DFT results

At the HISS+SOC level, Zn2Cd4Se5Te in P3m1 (at 1 GPa) shows a volume of 27.0 Å3/atom.

According to PBEsol, Ga2AlMn6V3 in Immm (remark: doubtful) has a bulk modulus B of 213 GPa.